First-principles data

formula & symmetry & theory & remark & energy relative to the composition-weighted average of MgZnHg2Te4 and MgZnSn2Te4 in their I-42m forms [meV atom⁻¹] \\
\hline
MgZnSnHgTe4 & #5 & HSE06 hybrid DFT & doubtful: it includes the strain energy of another functional's geometry & 11.58 \\